| crystal | method | energy from the start [eV] |
|---|---|---|
| Si: silicon with 1 Li and 1 H added, and 1 Si removed, in charge state −2, structure 2a3a56 | PBEsol | -0.30 |